| formula | case | method | remark | result |
|---|---|---|---|---|
| NiAs on GaN(10-10) | - | r²SCAN with HSE06 band edges | this method failed its lab check | Ec − EF at the interface 0.92 eV; EF − Ev at the interface 2.23 eV |
| titanium disilicide (001) [Fddd] on an antimony selenide (100) [Pnma] substrate | - | r²SCAN+rVV10 with HSE06 band edges | this method failed a lab check: a barrier's change between two metals on one substrate | Ec − EF at the interface 0.59 eV; EF − Ev at the interface 0.75 eV |
| Ni(111) on NaCl(110) (rock salt structure) | - | r²SCAN+rVV10 with HSE06 band edges | - | Ec − EF at the interface 2.53 eV |
| VTc(110) [Pm-3m] on a CuBS₂(101) [I-42d] substrate | - | r²SCAN+rVV10 with HSE06 band edges | this method failed a lab check: a barrier's change between two metals on one substrate | Ec − EF at the interface 1.29 eV; EF − Ev at the interface 1.45 eV |
| YCu2 on Ge(110) | - | r²SCAN with HSE06 band edges | this method failed its lab check | Ec − EF at the interface 0.40 eV; EF − Ev at the interface 0.25 eV |
| Li on In2AsP(001) | - | r²SCAN with HSE06 band edges | this method failed a lab check: a barrier's change between two contacts on one III–V crystal; this method failed a lab check: a barrier's change between two nitrides or other such compounds on Si or Ge | Ec − EF at the interface -0.65 eV; EF − Ev at the interface 1.40 eV |
| tungsten diboride (0001) [P6₃/mmc] on a BaAl₂Te₄(100) [P4/nbm] substrate | - | r²SCAN+rVV10 with HSE06 band edges | this method failed a lab check: a barrier's change between two metals on one substrate | Ec − EF at the interface 1.00 eV; EF − Ev at the interface 1.02 eV |
| titanium digermanide (010) [Fddd] on a hafnium disulfide (0001) [P-3m1] substrate | - | r²SCAN+rVV10 with HSE06 band edges | this method failed a lab check: a barrier's change between two metals on one substrate | Ec − EF at the interface 0.25 eV; EF − Ev at the interface 1.60 eV |
| antimony(0001) [R-3m] on a GST(0001) [P-3m1] substrate | - | r²SCAN+rVV10 with HSE06 band edges | this method failed a lab check: a barrier's change between two metals on one substrate | Ec − EF at the interface -0.12 eV; EF − Ev at the interface 0.45 eV |
| monolayer tin monosulfide supported on 1T-TaSe₂ | - | r²SCAN+rVV10 with HSE06 band edges | this method failed a lab check: a barrier's change between two contacts, against spectra | Ec − EF at the interface 1.725 eV; EF − Ev at the interface 0.413 eV |
| gadolinium disilicide/zinc sulfide (110) interface | - | r²SCAN with HSE06 band edges | this method failed its lab check; 4f levels left out | Ec − EF at the interface 1.22 eV; EF − Ev at the interface 2.14 eV |
| Al substituting for Si at the TiSi(001)/Si(111) interface | 1.95×10¹⁴ per cm² | DFT (r2SCAN) | a nearly equal site gives another shift; an idealized interface; this method failed its lab check | n-type Schottky barrier height 0.63 eV; Schottky barrier height to p-type material, φBp 0.14 eV |